DFT results

When the (V_C–V_C) defect complex in 3C-SiC in No. 216 (3C polytype, charge +1, spin 1/2, about Cs symmetry, nucleus: Si with 3 C at 1.87 to 1.91 Å and 1 Si at 2.63 Å, with the most spin, mean of 2 alike) is calculated with r²SCAN on HSE06 geometries (remark: the isotropic part lacks core polarization), the ²⁹Si a_iso is -235 MHz and the ²⁹Si anisotropic HFCC A_aniso (A∥ = A_iso + 2A_aniso) is -29.0 MHz.
We ran CCSD(T) with measured sublimation enthalpies on the reaction Mo(CH2CHCHCH2)3(g) + 3 CH3OH(g) → Mo(s) + 6 C2H4(g) + 3 HCHO(g) and found that its enthalpy of reaction at 298 K is 2.38 eV.
We ran r2SCAN on an O atom (bonded to 1 Ga and 2 Zn; to 2 Ga and 2 Zn without the defect; 1.70 Å from the defect) at an O vacancy holding one H (charge +1; as H on metal; the missing O was bonded to 1 Ga and 2 Zn; nearest metals Ga at 1.9 Å, Zn at 2.1 Å, Zn at 2.2 Å, Zn at 3.0 Å and Ga at 3.0 Å) in a-InGaZnO₄ (low density, 5.24 g/cc) (remark: such values missed their lab check; a learned potential made the glass; includes a lasting rearrangement of the glass; the sign means little, as η is near 1) and found that its NQCC C_Q for ¹⁷O is 4.32 MHz and its electric field gradient asymmetry parameter is 0.94.
When the reaction Si-CH3 + HF → Si-F + CH4 of one molecule with one Si-CH3 bond in methyl-terminated OSG (SiCOH) with Me/Si ≈ 0.67 (Si₂₇C₁₈O₄₅H₅₄ cell) (averaged over 3 representative bonds) is calculated with r²SCAN on r²SCAN+rVV10 geometries (remark: barely checked against measurements; the glass is a bond-switching model; probably about 0.2 eV too low, to judge by coupled cluster on molecules), the energy of the activated complex relative to the free gas and the bare glass is 1.52 eV and the Ea (from the molecule's lowest state next to the bond) is 1.87 eV.